First-principles data

Calculations on Nb2Mn3Pt (P63/mmc) with r²SCAN yield a field gradient Vzz (Nb) of 2.10 ×10²¹ V/m², a field gradient's asymmetry (Nb) of 0.70, a quadrupole coupling size (Nb) of 16.3 MHz, a highest NQR line (Nb) of 2.60 MHz, a field gradient Vzz (Mn) of 2.21 ×10²¹ V/m² and a field gradient's asymmetry (Mn) of 0.19.
Calculations on YPd2Au3 (Imm2, no. 44) with r²SCAN yield a field gradient Vzz (Y) of 0.86 ×10²¹ V/m², a field gradient's asymmetry (Y) of 0.55, a field gradient Vzz (Pd) of -10.2 ×10²¹ V/m², a field gradient's asymmetry (Pd) of 0.02, a quadrupole coupling size (Pd) of 163 MHz and a highest NQR line (Pd) of 48.8 MHz.
Calculations on SrNi2Fe2O7 (I4/mmm) with r2SCAN+U yield a field gradient Vzz (Sr) of 3.54 ×10²¹ V/m², a field gradient's asymmetry (Sr) of 0.97, a quadrupole coupling size (Sr) of 26.1 MHz, a highest NQR line (Sr) of 3.99 MHz, a field gradient Vzz (Ni) of 2.09 ×10²¹ V/m² and a field gradient's asymmetry (Ni) of 0.59.
Calculations on Ti2TaZn6 (P6/mmm, no. 191) with r²SCAN yield a field gradient Vzz (Ti) of -7.66 ×10²¹ V/m², a field gradient's asymmetry (Ti) of 0.03, a quadrupole coupling size (Ti) of 45.8 MHz, a highest NQR line (Ti) of 9.80 MHz, a field gradient Vzz (Ta) of -48.3 ×10²¹ V/m² and a field gradient's asymmetry (Ta) of 0.00.